Crystal	Space group	Method	Remark	Energy of mixing from Hf3NbN4 and Hf3ZrN4 in the C2/c structure [meV/atom]
hafnium zirconium niobium nitride (Hf6ZrNbN8)	#5	optB88-vdW	doubtful: it includes the strain energy of another functional's geometry	-1.186